Simulation summary

Task: estimate the optB88-vdW result for the ordered Sc$_{0.6}$Al$_{0.4}$N (110) surface in I4/mmm (film thickness 8.7 Å).
Answer: calculated band gap 0.94 eV